Simulation summary

Crystal; Case; Method; Remark; Standard deviation over sites of the formation energy (charge -1) [eV]
O-site Cl dopant in a-InGaZnO4 (3 K/ps quench); E_F = E_CBM, μ referenced to ½Cl2 and ½O2; HSE06 (relaxed in HSE06); "a learned potential made the glass; not checked against measurements; some of its traps are shallow in r2SCAN, and may ionise in a larger cell"; 0.65